Simulation summary

HISS+SOC run on monoclinic LaZnGa [C2/m] (remark: doubtful: it includes the strain energy of another functional's geometry) finished: energy per atom referenced to the Imm2 structure = -7.52 meV atom⁻¹
SevenNet-0 (machine-learned potential) run on rhombohedral In3Se [R-3m] (remark: doubtful) finished: energy per atom referenced to the Imm2 structure = 33.49 meV atom⁻¹
DFT-LDA run on hexagonal stannous sulfide (SnS) [P63mc] (remark: doubtful: it includes the strain energy of another functional's geometry) finished: energy per atom referenced to the Imm2 structure = 143.7 meV atom⁻¹
PBEsol+SOC run on NbMo [Cmmm] (remark: doubtful: it includes the strain energy of another functional's geometry) finished: energy per atom referenced to the Imm2 structure = 15.60 meV atom⁻¹
MACE-MPA-0 (machine-learned potential) run on Cu3VSe4 [P-43m], started as P-43m finished: energy per atom referenced to the Imm2 structure = -137.0 meV atom⁻¹